First-principles data

When hydroxylated, reconstructed tetragonal SrTiO₃(001) with a SrO termination, twofold Sr-bridging OH and lattice OH, following replacement of 3.3 OH per nm² by Cl (in-plane supercell area: 1.21 nm2) is calculated with RPBE//r2SCAN+rVV10, the vacuum potential energy step change from the unmodified surface, relative to the deep-slab potential is 2.56 eV. When bare GaAs(110) following chlorine adsorption, 8.9 × 10¹⁴ cm⁻² Cl added (in-plane supercell area: 1.35 nm2) is calculated with HSE06//r2SCAN+rVV10 (remark: a rebuilt layer, which a real surface needn't reach; r2SCAN+rVV10 missed its lab check on level shifts), the vacuum potential energy step change from the unmodified surface, relative to the deep-slab potential is 1.41 eV. We ran RPBE//r2SCAN+rVV10 on initially clean Si(111)-(2×2) adatom–rest-atom surface after adsorption of 1.3 I atoms per nm² (in-plane supercell area: 1.53 nm2) (remark: a rebuilt layer, which a real surface needn't reach; r2SCAN+rVV10 missed its lab check on level shifts) and found that its vacuum potential energy step change from the unmodified surface, relative to the deep-slab potential is 0.10 eV. We ran r2SCAN+rVV10 on HCl-loaded (8.1 per nm²) GaN(101̄0) with one NH₂ bound to each top Ga and one H bound to each top N (in-plane supercell area: 0.99 nm2) and found that its vacuum potential energy step change from the unmodified surface, relative to the deep-slab potential is 1.78 eV. We ran RPBE//r2SCAN+rVV10 on H-capped 4H-SiC(0001) with 9.2 H per nm² swapped for Cl (one H on every top Si before exchange) (in-plane supercell area: 0.98 nm2) (remark: a rebuilt layer, which a real surface needn't reach; on the hexagonally stacked one of this polytype's two terraces; r2SCAN+rVV10 missed its lab check on level shifts) and found that its vacuum potential energy step change from the unmodified surface, relative to the deep-slab potential is 0.54 eV. When clean bixbyite Y₂O₃(111) with 9.3 O/nm² exchanged for S (in-plane supercell area: 1.94 nm2) is calculated with rev-vdW-DF2//r2SCAN+rVV10 (remark: a rebuilt layer, which a real surface needn't reach), the vacuum potential energy step change from the unmodified surface, relative to the deep-slab potential is 1.40 eV. We ran rev-vdW-DF2//r2SCAN+rVV10 on hydroxylated rutile SnO2(110), with 4.7 terminal OH and 4.7 bridging OH per nm², after replacing 2.3 OH per nm² by Br (1.29 nm² cell) (remark: sensitive to the slab's thickness) and found that its vacuum potential energy step change from the unmodified surface, relative to the deep-slab potential is 0.43 eV. We ran r2SCAN+rVV10 on germanium (100)-(2×1) with a single hydrogen on each dimer atom, after 0.8 H per nm² are replaced by chlorine (in-plane supercell area: 1.28 nm2) (remark: this method missed its lab check on level shifts) and found that its vacuum potential energy step change from the unmodified surface, relative to the deep-slab potential is 0.31 eV. We ran rev-vdW-DF2//r2SCAN+rVV10 on a rearranged bare (0001)-oriented beta-Si₃N₄ surface after adsorbing 18.7 × 10¹⁴ H atoms/cm² (in-plane supercell area: 1.50 nm2) (remark: a rebuilt layer, which a real surface needn't reach) and found that its vacuum potential energy step change from the unmodified surface, relative to the deep-slab potential is -1.27 eV.